DFT results

BaCdCoF6 (P-31c)
functional: HSE06
theoretical least direct gap: 4.38 eV

Ga2Se3 (digallium triselenide) (I41md)
functional: GW (G₀W₀@r2SCAN)
theoretical least direct gap: 3.33 eV
quasiparticle weight at valence top: 0.78
quasiparticle weight at conduction bottom: 0.80
theoretical band gap with spin-orbit coupling: 3.24 eV
theoretical least direct gap with spin-orbit coupling: 3.24 eV
experiment: Ga2Se3 (α, sphalerite, F-43m): smallest direct gap = 2.1 eV; Ga2Se3 (β, Cc): band gap = 2.04 eV (77 K, indirect, electroabsorption)

AgScSnSe3 (Cmcm)
functional: HSE06
theoretical least direct gap: 1.82 eV
theoretical band gap with spin-orbit coupling: 1.32 eV
theoretical least direct gap with spin-orbit coupling: 1.76 eV

PmGdO2I2 (P4mm)
functional: HSE06
remark: 4f levels left out
theoretical least direct gap: 4.59 eV
theoretical band gap with spin-orbit coupling: 4.13 eV